First-principles data

Task: estimate the DD-RSH-CAM with spin-orbit coupling result for orthorhombic AsH4Si2 (space group Fddd, No. 70).
Answer: theoretical difference between the lowest direct and fundamental band gaps (E_dir − E_g) in DD-RSH-CAM 0.00 eV

Q: What does DD-RSH-CAM with spin-orbit coupling give for tetragonal BeCu2SiTe4 (space group I-4, No. 82)?
A: The theoretical difference between the lowest direct and fundamental band gaps (E_dir − E_g) in DD-RSH-CAM is 0.36 eV.

Q: What does DD-RSH-CAM with spin-orbit coupling give for RbKAgSeCl (space group Cmc21)?
A: The theoretical difference between the lowest direct and fundamental band gaps (E_dir − E_g) in DD-RSH-CAM is 0.00 eV.

Q: What does DD-RSH-CAM with spin-orbit coupling give for orthorhombic Ga3InN4 (space group Pmn2_1, No. 31)?
A: The theoretical difference between the lowest direct and fundamental band gaps (E_dir − E_g) in DD-RSH-CAM is 0.00 eV.

Task: estimate the DD-RSH-CAM with spin-orbit coupling result for zinc-blende cadmium selenide (space group F-43m, No. 216).
Answer: theoretical difference between the lowest direct and fundamental band gaps (E_dir − E_g) in DD-RSH-CAM 0.00 eV

Q: What does DD-RSH-CAM with spin-orbit coupling give for tetragonal Ba2Ca2H5RbS4Sr2 (space group I4/mmm, No. 139)?
A: The theoretical difference between the lowest direct and fundamental band gaps (E_dir − E_g) in DD-RSH-CAM is 0.27 eV.

Task: estimate the DD-RSH-CAM with spin-orbit coupling result for monoclinic Ca2MoO8Te (space group P2, No. 3).
Answer: theoretical difference between the lowest direct and fundamental band gaps (E_dir − E_g) in DD-RSH-CAM 0.14 eV

Q: What does DD-RSH-CAM with spin-orbit coupling give for CdAl2SnN4 (space group Pc)?
A: The theoretical difference between the lowest direct and fundamental band gaps (E_dir − E_g) in DD-RSH-CAM is 0.00 eV.

Q: What does DD-RSH-CAM with spin-orbit coupling give for tetragonal BaCdInLiSe4 (space group I-4, No. 82)?
A: The theoretical difference between the lowest direct and fundamental band gaps (E_dir − E_g) in DD-RSH-CAM is 0.16 eV.

Q: What does DD-RSH-CAM give for monoclinic Ca2Li3N4P (space group P2_1/m, No. 11)?
A: The theoretical difference between the lowest direct and fundamental band gaps (E_dir − E_g) in DD-RSH-CAM is 0.15 eV.

Q: What does DD-RSH-CAM with spin-orbit coupling give for monoclinic InSe2 (space group C2/m, No. 12)?
A: The theoretical difference between the lowest direct and fundamental band gaps (E_dir − E_g) in DD-RSH-CAM is 0.31 eV.

Q: What does DD-RSH-CAM with spin-orbit coupling give for rhombohedral sodium lanthanum titanate (NaLaTi2O6) (space group R3, No. 146)?
A: The theoretical difference between the lowest direct and fundamental band gaps (E_dir − E_g) in DD-RSH-CAM is 0.10 eV.

Task: estimate the DD-RSH-CAM with spin-orbit coupling result for Bi6O8S (space group R-3).
Answer: theoretical difference between the lowest direct and fundamental band gaps (E_dir − E_g) in DD-RSH-CAM 0.32 eV

Q: What does DD-RSH-CAM with spin-orbit coupling give for rhombohedral KScSe2 (space group R-3m, No. 166)?
A: The theoretical difference between the lowest direct and fundamental band gaps (E_dir − E_g) in DD-RSH-CAM is 0.95 eV.

Q: What does DD-RSH-CAM with spin-orbit coupling give for monoclinic BLiO5Te (space group Cc, No. 9)?
A: The theoretical difference between the lowest direct and fundamental band gaps (E_dir − E_g) in DD-RSH-CAM is 0.00 eV.

Q: What does DD-RSH-CAM with spin-orbit coupling give for rhombohedral La2MgO6Si (space group R-3, No. 148)?
A: The theoretical difference between the lowest direct and fundamental band gaps (E_dir − E_g) in DD-RSH-CAM is 0.15 eV.